O diffusion along the coincidence interface of Mo(110) with TiN(001) (12:10 coincidence cell, rotation angle 26.2°, TiN strained by -1.9% and -4.1%) was studied in DFT-r2SCAN (remark: this method missed its lab check; an idealized interface), where its energy of the substitutional O above the most stable state of O there equals 1.19 eV and its energy of the interstitial O above the most stable state of O there equals 0.00 eV. Within RPBE, boundary diffusion of O along the Σ5 (001) TGB in face-centered cubic Ir (remark: the same calculation in r2SCAN missed its lab check) is found to have an energy of the substitutional O above the most stable state of O there of 0.00 eV and an energy of the interstitial O above the most stable state of O there of 0.15 eV.